DFT results

| crystal | symmetry | system | method | remark | result |
|---|---|---|---|---|---|
| amorphous indium gallium zinc oxide with an atomic ratio of In:Ga:Zn = 2:1:2 | - | In atom (bonded to 6 O; 2.77 Å from the defect) at interstitial H (charge +1; as a hydroxyl; nearest metals Zn at 2.4 Å, In at 2.7 Å, In at 2.7 Å, In at 2.8 Å and Zn at 2.9 Å) | r²SCAN | such values missed their lab check, which had only other elements; a learned potential made the glass | quadrupole coupling C_Q of ¹¹⁵In -323 MHz; field-gradient asymmetry η 0.65 |
| hydroxylated monoclinic ZrO2 (-111) facet with 4.5 μ-OH groups per nm² | - | C atom (bonded to 3 H and N; C-N 1.46 Å; one of 7 alike) of intact adsorbed Zr(NMe2)4, 0.75 nm⁻² coverage | HSE06 ΔSCF on r2SCAN+rVV10 geometries | not checked against measurements; a bond of the surface opens | core-level C 1s binding-energy shift (relative to C bonded to 3 H and N in gaseous Zr(NMe2)4, a mean over 8 such atoms) -1.04 eV |
| rutile TiO2 codoped with 1 Bi_Ti and 1 Ta_Ti per 16 f.u. | - | space group P1, lowest-energy configuration sampled, fully relaxed at zero pressure, a ≤ b in the parent rutile frame | PBEsol on r2SCAN+rVV10 geometries | not checked against measurements; the rutile cell can't hold a distortion that may lower it | mean Born effective charge of Ta along a 7.20 e; mean Born effective charge of Ta along b 7.16 e; mean Born effective charge of Ta along c 8.91 e; mean Born effective charge of O along a -3.08 e; mean Born effective charge of O along b -3.08 e; mean Born effective charge of O along c -3.69 e |
| transition state of the gas-phase ligand exchange AlH(CH3CH(CH3)O)(CH3) + SiH4 → AlH2(CH3CH(CH3)O) + SiH3CH3 | - | on the singlet surface | ωB97X-D3(BJ) | - | magnitude of the imaginary frequency 382 cm-1; Al-Si distance (additional bond between the two reactants) 2.62 Å; Al-Si Mayer bond order (additional bond between the two reactants) 0.33; total Hirshfeld charge on the first reactant's atoms 0.03 e |
| adsorbate-free Si(100) with buckled Si-Si dimers in a p(2×2) arrangement | - | Cl atom (bonded to Ta; Cl-Ta 2.25 Å; one of 2 alike) of intact adsorbed TaCl5, 0.85 nm⁻² coverage | r2SCAN ΔSCF on r2SCAN+rVV10 geometries | not checked against measurements; partly dissociated, with a bond stretched by over 18%; at best metastable, as a reacted form is lower; less sure, as electrons probably drifted into a level that the hole pulls down | core-level Cl 2p3/2 binding-energy shift (relative to Cl bonded to Ta in gaseous TaCl5, a mean over 5 such atoms) -1.29 eV; final-state (screening) part of the Cl 2p3/2 shift (relative to Cl bonded to Ta in gaseous TaCl5, a mean over 5 such atoms) -2.07 eV |
| Ge(100)-(2×1):Cl (one Cl per dimer atom) with 1.6 O per nm² adsorbed | - | removal of one surface atom as GeO(g), cell area 1.28 nm² | rev-vdW-DF2//r2SCAN+rVV10 | not checked against measurements; a rebuilt layer, which a real surface needn't reach; an upper bound | removal energy (at the easiest site found, with any ligands taken from the surface) 2.74 eV |
| β-Ga2O3 | C2/m | Li–Ti defect pair (Li_Ga–Ti_Ga), ground-state structure at each charge state q | HSE | the supercell may bias an open shell's anisotropy; its two charges lie on unlike sites or axes; not checked against measurements | transition level above the valence band top at a hydrostatic volume change of -1.5% (0/-1) 1.198 eV; transition level above the valence band top at a hydrostatic volume change of +1.5% (0/-1) 1.166 eV; transition level above the valence band top at -2% biaxial strain in the (001) plane (0/-1) 1.168 eV; transition level above the valence band top at +2% biaxial strain in the (001) plane (0/-1) 1.105 eV; transition level above the valence band top at -1% strain under uniaxial stress along [100] (0/-1) 1.154 eV; transition level above the valence band top at +1% strain under uniaxial stress along [100] (0/-1) 1.209 eV |
| reaction MoCp(CO)2* → Mo(CO)2* + (Cp)* on Mo(110) precovered with 11.4 O per nm² | - | A = 1.75 nm² | harmonic transition-state theory on rev-vdW-DF2 | this method missed its lab check on clean surfaces' barriers; the layer rearranges into a higher form than its reference, and a lower one may exist; the layer has a lower arrangement that the search missed; the barrier may be far too high, as the path may not begin at the reactant's lowest pose; the surface itself rearranges; the saddle is mainly another motion than the bond's breaking | log10 of the backward rate constant in s⁻¹ (300 °C, per site at unit coverages) 1.2 |
| α-Al2O3 | - | Mg–N defect pair (Mg_Al–N_O), charge 0, spin 1, about C1 symmetry, nucleus: O with 4 Al at 1.86 to 1.99 Å, 2.58 Å from the atom with the most spin | HSE | - | net p spin on the atom (in its PAW sphere) 0.045 electrons |
| reaction Ir(hfac)(CO)2* + H* → Ir(CO)2* + Hhfac* on Ir(211) | - | Hhfac: hexafluoroacetylacetone (enol), hfac: hexafluoroacetylacetonate | optB88-vdW//rev-vdW-DF2 | the same calculation in rev-vdW-DF2 missed its lab check; the path may rise further; only an estimate, as no saddle converged | activation barrier from the separately adsorbed reactants 1.28 eV |
| zinc-blende GaP | F-43m | As on Ga's site, in its lowest form at each charge | HSE | not checked against measurements | relaxation volume (charge +1, Fermi level at the valence band top) 6.1 Å³; relaxation volume (charge +1, Fermi level at the conduction band bottom) 2.9 Å³; slope of the formation energy with tensile biaxial strain in the (001) plane (charge +1, Fermi level at the valence band top) -38 meV/%; slope of the formation energy with tensile strain under uniaxial stress along [110] (charge +1, Fermi level at the valence band top) -19 meV/% |
| gaseous AsH2(NiPr2)⁺ | - | doublet, cation of: (diisopropylamino)arsine | ωB97X-D3(BJ) | the ion is at best metastable | zero-point energy 5.792 eV |
| bare C54-TiSi2(001) | - | surface Si atom (bonded to 2 Si and 4 Ti, and to C of the adsorbate; 0.1 Å above the adsorbate-free surface's top heavy atom; one of 2 alike) beside intact adsorbed C2H2, coverage 0.64 per nm² | PBEsol ΔSCF on r2SCAN+rVV10 geometries | its lab check passed, but had no case like this; the thin slab distorts; the surface is metastable, as it has a lower form | core-level Si 2p3/2 binding energy (from the Fermi level, calibrated to one measured line) 99.28 eV; core-level Si 2p3/2 binding-energy shift (relative to the substrate's own line) 0.12 eV |
| aqueous cleavage of the Si-Si bond of SiF-Si at a corner of a ten-atom cage cut from silicon and capped with H, as on a (111) face (a cluster model of silicon) by water (helped by H3PO4) | - | associative attack at 1 molar etchant, with 3 more water molecules included explicitly | PBE0-D3(BJ)/SMD//B3LYP-D4 | this method missed its lab check; the change with temperature is unreliable | log10 of the Eyring rate per bond in s⁻¹ (80 °C, 1 mol/L of etchant) -4.6; log10 of the Eyring rate per bond in s⁻¹ (160 °C, 1 mol/L of etchant) -3.3 |
| rock-salt MgO with 1 Ti for Mg and 2 Li for Mg in 16 formula units | - | lowest arrangement found, stress-free, space group I4/mmm, pseudocubic axes a ≤ b ≤ c | GGA-PBEsol | not checked against measurements | lattice constant a 4.177 Å; lattice constant b 4.215 Å; lattice constant c 4.215 Å; volume per formula unit 18.55 Å³ |
| HfZrO4 | Pc | Ge on Hf's site, net spin 1 μB at charge -1 and 0 μB at charge -2 | HISS | one charge is never the lowest (negative U); the host also self-traps holes; such values missed their lab check | vertical emission energy if radiative (hole capture at charge -2) 2.87 eV; vertical photoionization energy (hole release from charge -1) 5.66 eV |
| the aqueous equilibrium [Mn(H2O)6]³⁺ + H3SiO4⁻ ⇌ [Mn(H3SiO4)(H2O)5]²⁺ + H2O | - | ligand, in any protonation state: silicate | r2SCAN-D4/SMD//B3LYP-D4 with no outer waters | the same calculation in ωB97M-V/SMD missed its lab check; the method's mean absolute error on like measurements is 10.1 log units | log10 of the binding constant at 25 °C 28.1 |
| F-adsorbed ZrN(100) (θ = 14.3 F/nm², initially adsorbate-free surface) | - | removal of one surface atom as ZrF4(g), cell area 0.84 nm² | RPBE//r2SCAN+rVV10 | not checked against measurements; a rebuilt layer, which a real surface needn't reach; an upper bound; the slab may be too thin | removal energy (at the easiest site found, with any ligands taken from the surface) 0.77 eV |
| amorphous InGaZnO4 with 6.9 OH per nm² | - | band of the W-F stretch of F bonded to W (the lower in wavenumber of 2 such; one mode per cell) at the reacting site after the step O-H* + O-WF5* → (O)2WF4* + HF (earlier: WF6 binds at O-H and loses F as HF), 1.2 nm² cell | r2SCAN+rVV10 | such values missed their lab check in r2SCAN+rVV10; one small patch, and a learned potential made the glass; the product may have lower forms | harmonic wavenumber 610 cm-1; harmonic wavenumber with D in place of H 607 cm-1 |
| amorphous indium gallium zinc oxide with an atomic ratio of In:Ga:Zn = 1:3:6 | - | hydroxyl's O at interstitial H (charge -1; with two electrons trapped on metals) | r2SCAN ΔSCF | a learned potential made the glass; without the cell's charged background, about 0.2 eV higher per unit of positive charge; some sites may ionize in a larger cell; some sites include a lasting rearrangement of the glass; most sites are probably less stable than at charge +1 | core-level O 1s binding-energy shift (relative to its element's mean in the defect-free film, mean over the 4 sites where it's bonded to 2 Zn) 0.44 eV; core-level O 1s binding-energy shift (relative to its element's mean in the defect-free film, mean over the 4 sites where it's bonded to 3 Zn) 0.88 eV |
| porous organosilica glass (SiCOH) with Me/Si = 2/3 (simulation cell: Si27C18O45H54) | - | reaction Si-CH3 + H2S → Si-SH + CH4 of one molecule with one Si-CH3 bond, at one 1.84 Å Si–C linkage selected for a low-energy saddle point, target Si bonded to 3 O and 1 C, leaving C to 3 H and 1 Si, with Si–C–X angles of 111°, 111° and 111° | r2SCAN+rVV10 | barely checked against measurements; the glass is a bond-switching model; probably about 0.2 eV too low, to judge by coupled cluster on molecules | transition-state energy (relative to the free gas and the empty glass) 2.07 eV; activation barrier (from the molecule's lowest state beside the bond) 2.47 eV |
| Ru | P63/mmc | pair of boron and nitrogen interstitials, 96-site supercell, B–N distance 2.49 Å, 3 shared host neighbors, B coordinated by 6 Ru and N by 6 Ru | RPBE on rescaled r2SCAN geometries | not checked against measurements; may not be converged with the cell's size | binding energy (positive if they attract) -0.281 eV |
| Mo2C | Pbcn | dissolved Ti, rich limits set by the pure elements or spontaneous vacancies, ignoring other compounds | RPBE on r2SCAN geometries | the same calculation in r2SCAN missed its lab check | equilibrium activation energy of diffusion by Mo vacancies, from its most stable site (Mo-rich) 5.05 eV; equilibrium activation energy of diffusion by Mo vacancies, from its most stable site (C-rich) 4.78 eV |
| amorphous indium gallium zinc oxide with an atomic ratio of In:Ga:Zn = 5:1:6 | - | In atom (bonded to 6 O; 3.06 Å from the defect) at interstitial H (charge +1; as a hydroxyl; nearest metals Zn at 2.5 Å, Zn at 2.5 Å, Zn at 2.5 Å, Zn at 2.6 Å and Zn at 2.8 Å) | r²SCAN | not checked against measurements; a learned potential made the glass; includes a lasting rearrangement of the glass; without the cell's charged background, about 0.2 eV higher per unit of positive charge; with the core hole its sign may differ | initial-state In 1s binding-energy shift (relative to its element's mean in the defect-free film) 0.39 eV; initial-state In 1s binding-energy shift (relative to the same atom without the defect) -0.05 eV |